Calculated properties

Ba-doped monoclinic HfO₂ (P21/c) with Ba on 3.12% of cation sites and charge-compensating vacancies on 1.56% of O sites, clamped to the polar phase's (001) plane at +3% biaxial strain, in its own lowest orientation, one quasi-random Hf31BaO63 cell
functional: r²SCAN+rVV10
remark: not checked against measurements
mean static permittivity (at fixed strain): 18.1
static permittivity normal to the film (at fixed strain, with its long axis in the film's plane and its twofold axis in the film's plane): 19.5
mean optical permittivity: 4.54
lowest principal static permittivity (at fixed strain): 15.4
middle principal static permittivity (at fixed strain): 19.0
highest principal static permittivity (at fixed strain): 19.8

non-crystalline In–Ga–Zn oxide with [In]:[Ga]:[Zn] = 10:1:1, O atom (bonded to 3 In and 1 Zn at 1.89 to 2.21 Å), defect-free, quenched sample 4
functional: r²SCAN with semicore states
remark: such values missed their lab check; a learned potential made the glass
quadrupole coupling C_Q of ¹⁷O: -0.56 MHz